First-principles data

tetragonal ZrNbZn6 (P4/mmm); GGA-PBEsol; bulk modulus K 123 GPa
monoclinic HfMoSe4 (C2/m); LDA (remark: doubtful: it includes the strain energy of another functional's geometry); formation energy per atom -0.77 eV atom⁻¹